When the (11-20) surface of Ca2Au2PSb [P3m1] (film thickness 6.7 Å) is calculated with DFT (r2SCAN), the ionization potential is 4.5 eV.
We ran TPSS on the (100) surface of KBiO2 [C2/c] (film thickness 9.6 Å) and found that its ionization potential is 5.2 eV.
We ran r2SCAN+D4 on the (110) surface of MgZnS2 [I-42d] (film thickness 3.9 Å) and found that its ionization potential is 6.6 eV.
When a sheet of SnGeSe4 is calculated with DFT (LDA), the ionization potential is 6.1 eV.
When the (010) surface of Ga2Al3As5 [Cm] (film thickness 4.0 Å) is calculated with DFT (PBEsol), the ionization potential is 5.5 eV.
We ran DFT (LDA) on a freestanding sheet of PtPd2Te3Se3 [R3] (1-layer slab) (remark: doubtful) and found that its ionization potential is 4.8 eV.
When the (11-20) surface of KZnP [P-6m2] (film thickness 10.1 Å) is calculated with DFT (LDA), the ionization potential is 3.7 eV.
We ran MS-PBEl on the (001) surface of UPO4Cl [Cmcm] (film thickness 3.5 Å) and found that its ionization potential is 5.2 eV.
When the (110) surface of Al2AsBi [I-42d] (film thickness 10.6 Å) is calculated with MS0, the ionization potential is 5.0 eV.
We ran hybrid DFT (HSE06) on the (100) surface of Li2TlMnBr6 [P-1] (film thickness 20.8 Å) (remark: doubtful: the cells may differ in a second way, such as a distortion that only some of them made, so their differences needn't come from the stated change) and found that its ionization potential is 6.6 eV.
We ran DFT (r2SCAN) on the (100) surface of Li2BaAs2 [I4/mmm] (film thickness 6.7 Å) and found that its ionization potential is 2.8 eV.
We ran hybrid DFT (HSE06) on the (100) surface of SnHg3Se4 [I-42m] (6.3 Å film) and found that its ionization potential is 6.1 eV.
When the (100) surface of In2GaP2As [I-4m2] (film thickness 8.2 Å) is calculated with DFT (LDA), the ionization potential is 5.1 eV.
We ran DFT (LDA) on the (100) surface of SrTcO3 [C2/m] (12.2 Å film) and found that its ionization potential is 3.5 eV.
When the (100) surface of GaTaO4 [C2/m] (film thickness 6.0 Å) is calculated with hybrid DFT (HSE06), the ionization potential is 5.6 eV.
When the (11-20) surface of MgBe2P2 [P-3m1] (film thickness 7.3 Å) is calculated with DFT (PBEsol), the ionization potential is 5.0 eV.
We ran mBEEF on selenium-site sulfur (S(Se)) (site 1 of 3) in a sheet of W2Se3Te (5.56% S doping) (remark: doubtful: the result may owe much to the strain of another method's geometry) and found that its ionization potential is 5.4 eV.
When a freestanding sheet of ZrPt2Se5Te [Cm] (number of layers: 2) is calculated with optB88-vdW (remark: doubtful), the ionization potential is 5.1 eV.
We ran HISS on the (010) surface of NbVO5 [P21/m] (film thickness 7.4 Å) and found that its ionization potential is 8.7 eV.
We ran DFT (PBEsol) on the (100) surface of NaCdPS4 [I-4] (9.6 Å film) and found that its ionization potential is 5.9 eV.
When the (11-20) surface of HgAs2 [P-3m1] (film thickness 9.2 Å) is calculated with DFT (r2SCAN), the ionization potential is 4.8 eV.
When the (11-20) surface of Rb4KH5 [R-3m] (film thickness 6.2 Å) is calculated with DFT (LDA), the ionization potential is 3.0 eV.
We ran DFT (PBEsol) on the (001) surface of BaAgSbSe3 [P21/m] (9.0 Å film) and found that its ionization potential is 5.4 eV.
We ran DFT (r2SCAN) on the (001) surface of AgPbAsS3 [P21/c] (3.6 Å film) and found that its ionization potential is 5.3 eV.